Simulation summary

fourfold vacancy beside Nb and Mg in HfO2 at Δμ(O) = −4 eV; VASP (HSE06 single points, Freysoldt); thermal trap depth of the first electron 2.27 eV; lattice relaxation energy for the first electron 1.14 eV; effective correlation energy U 0.526 eV